{"compound": "non-crystalline InGaZnO4", "system": "O atom (bonded to 1 In and 2 Ga; 2.70 Å from the defect) at interstitial H (charge -1; as H on metal; nearest metals Ga at 1.8 Å, In at 1.9 Å, Ga at 2.7 Å, Zn at 3.0 Å and In at 3.1 Å)", "method": "r2SCAN", "remark": "not checked against measurements; a learned potential made the glass; usually not the lowest form at this charge; without the cell's charged background, about 0.2 eV higher per unit of positive charge; with the core hole its sign may differ", "O 1s BE shift (initial state only) vs. mean O BE of the defect-free film [eV]": -0.21, "defect-induced initial-state shift in the O 1s binding energy of the same atom [eV]": -0.21}